Computed values

Task: estimate the DFT-PBEsol result for orthorhombic perovskite LaGaO₃ ((001) plane strained biaxially by -0.75%) (remark: without LO-TO splitting).
Answer: maximum zone-center phonon frequency (no LO-TO splitting) 695 cm⁻¹

Q: What does r2SCAN+D3(BJ) give for F (No. 176) (remark: without LO-TO splitting)?
A: The maximum zone-center phonon frequency (no LO-TO splitting) is 1041 cm⁻¹.

Q: What does DFT-HSE06 give for ZrPtGa (P63/mmc) (remark: without LO-TO splitting)?
A: The maximum zone-center phonon frequency (no LO-TO splitting) is 252 cm⁻¹.

Task: estimate the DFT-r2SCAN result for Ba₂ZrSnO₆ (No. 225) (pressure: 6 GPa) (remark: without LO-TO splitting).
Answer: maximum zone-center phonon frequency (no LO-TO splitting) 823 cm⁻¹

Task: estimate the MACE-MPA-0 (machine-learned potential) result for BaSrCa2Bi2O (I4mm) (remark: without LO-TO splitting).
Answer: maximum zone-center phonon frequency (no LO-TO splitting) 279 cm⁻¹

Q: What does DFT-r2SCAN give for half-Heusler TiPdSn (remark: without LO-TO splitting)?
A: The maximum zone-center phonon frequency (no LO-TO splitting) is 219 cm⁻¹.

Q: What does PET-OMAD-S (machine-learned potential) give for ZrAuIn (No. 216) (remark: without LO-TO splitting)?
A: The maximum zone-center phonon frequency (no LO-TO splitting) is 176 cm⁻¹.

Task: estimate the DFT-PBEsol result for CuInGeS₄ (No. 82) (remark: without LO-TO splitting).
Answer: maximum zone-center phonon frequency (no LO-TO splitting) 375 cm⁻¹

Q: What does DFT-r2SCAN give for InGaBAs₃ (No. 8) (remark: without LO-TO splitting)?
A: The maximum zone-center phonon frequency (no LO-TO splitting) is 597 cm⁻¹.

Task: estimate the DFT-PBEsol result for TiAlSe (P4/nmm) (on the lattice of ZrAlSe) (remark: without LO-TO splitting).
Answer: maximum zone-center phonon frequency (no LO-TO splitting) 384 cm⁻¹

Task: estimate the DFT-r2SCAN result for CsH (No. 194) (remark: without LO-TO splitting).
Answer: maximum zone-center phonon frequency (no LO-TO splitting) 738 cm⁻¹

Task: estimate the DFT-PBEsol result for SrAl2P2 (R-3m) (on the lattice of SrIn2P2) (remark: without LO-TO splitting).
Answer: maximum zone-center phonon frequency (no LO-TO splitting) 381 cm⁻¹